DFT results

## Hf<sub>2</sub>Zn<sub>2</sub>GeSi (011) [#31]
DFT-r2SCAN results
surface formation energy: 1.4 J/m^2

## ReIr [#187]
DFT-r2SCAN results
D<sub>calc</sub>: 21.92 g/cm³
E<sub>compound</sub> − E<sub>competing</sub> phases: 107 meV atom⁻¹
cohesive energy: 7.54 eV per atom
DOS at E<sub>F</sub>: 0.64 per eV per atom

## La<sub>47</sub>MgNi<sub>15</sub>N [#8], no spin
DFT-r2SCAN results
average volume per atom: 30 Å³ per atom

## Sr<sub>2</sub>Ag<sub>2</sub>SeSF<sub>2</sub> [#99]
r2SCAN+rVV10 results
bulk elastic modulus: 66 GPa

## BeZn<sub>5</sub>P<sub>4</sub> [#59]
DFT-r2SCAN results
average volume per atom: 17 Å³ per atom

## Fe<sub>6</sub>GaSb<sub>3</sub> [#176]
DFT-r2SCAN results
average volume per atom: 17 Å³ per atom

## Th<sub>5</sub>Sn<sub>3</sub> [#193]
DFT-r2SCAN results
G-modulus: 38 GPa
modulus of elasticity in tension: 97 GPa

## BaZrP<sub>2</sub> [#166]
DFT-PBEsol results
average volume per atom: 24 Å³ per atom